DFT results

Task: estimate the r2SCAN meta-GGA result for Ca2Pt2InSn3 (space group Cm).
Answer: nearest-neighbour bond length d(Pt–Sn) 2.76 Å, nearest-neighbour bond length d(Pt–In) 2.80 Å and nearest-neighbour bond length d(Ca–Pt) 3.03 Å

Q: What does r2SCAN meta-GGA give for CuVTe2 (space group P21/m)?
A: The cell volume per atom is 23.0 A^3/atom.

Task: estimate the r2SCAN meta-GGA result for TiMoIr₆ (space group #187).
Answer: principal component of the electric field gradient at the titanium site -1.42 ×10²¹ V/m², EFG asymmetry (Ti) 0.00, magnitude of C_Q(Ti) 8.49 MHz, highest zero-field quadrupole resonance frequency of the Ti nuclei 1.82 MHz, principal component of the electric field gradient at the molybdenum site -2.80 ×10²¹ V/m² and EFG asymmetry (Mo) 0.00

Task: estimate the r2SCAN meta-GGA result for Sc₂AuZn (space group #123).
Answer: bulk modulus K 100 GPa

Q: What does r2SCAN+rVV10 give for La₄Ni₃Bi₈ (space group #115)?
A: The density is 9.69 g/cm^3.

Task: estimate the r2SCAN meta-GGA result for La₈RuIr₂Pd (space group #10).
Answer: Fermi-level density of states g(E_F) in the presence of SOC 0.87 per eV per atom

Q: What does r2SCAN+rVV10 give for Cs2RbInCl6 (space group Pmmn)?
A: The Cs 5p PDOS per atom integrated over occupied states is 6.0, the cesium 5p band centre (filled states only, valence band top at zero) is -6.05 eV, the Rb 4p PDOS per atom integrated over occupied states is 6.0, the rubidium 4p band centre (filled states only, valence band top at zero) is -8.37 eV, the In 5s PDOS per atom integrated over occupied states is 0.8 and the indium 5s band centre (filled states only, valence band top at zero) is -5.82 eV.

Q: What does r2SCAN meta-GGA give for Na2Sr7Al6F34 (space group C2/m)?
A: The bulk/shear modulus ratio is 2.00, the longitudinal wave velocity is 5.57 km/s, the shear sound velocity is 3.05 km/s, the v_m is 3.40 km/s, the characteristic Debye temperature Θ is 436 K and the theoretical minimum κ_L is 1.2 W m⁻¹ K⁻¹.

Q: What does r2SCAN+U give for Mn₂NbV₃(PO₄)₆ (space group #1)?
A: The bulk/shear modulus ratio is 2.58, the longitudinal wave velocity is 7.79 km/s, the shear sound velocity is 3.94 km/s, the v_m is 4.41 km/s, the characteristic Debye temperature Θ is 565 K and the theoretical minimum κ_L is 1.6 W m⁻¹ K⁻¹.

Task: estimate the r2SCAN shifted to the HSE06 gap result for K₂Be₂SnF₈ (space group #166).
Answer: long-wavelength index of refraction 1.56, clamped-ion dielectric permittivity ε(∞) 2.42, RI at 589 nm 1.57, long-wavelength Δn 0.002, birefringence Δn at 589 nm 0.007 and Abbe's number 42

Task: estimate the r2SCAN meta-GGA result for RhGe₂ (space group #12).
Answer: elastic constant C44 94.1 GPa, elastic constant C55 79.9 GPa, elastic constant C66 72.8 GPa, elastic constant C15 -4.0 GPa, elastic constant C25 8.5 GPa and elastic constant C35 0.9 GPa

Task: estimate the r2SCAN+U result for Cs₂NaMnF₆ (space group #139).
Answer: mean atoms-in-molecules (AIM) charge on Cs 0.92 e, mean atoms-in-molecules (AIM) charge on Na 0.91 e, mean atoms-in-molecules (AIM) charge on Mn 2.03 e and mean atoms-in-molecules (AIM) charge on F -0.80 e